am-InGaZnO4, In atom (bonded to 6 O at 2.10 to 2.40 Å), defect-free, quenched sample 5 by LAK on r²SCAN geometries (remark: such values missed their lab check, which had only other elements; a learned potential made the glass) -> ¹¹⁵In NQCC (C_Q) -230 MHz